First-principles data

When As3La2PPd4 (Amm2, no. 38) is calculated with PBE, the average DOS within approximately ±0.4 eV of the Fermi level is 0.328 states/eV per atom.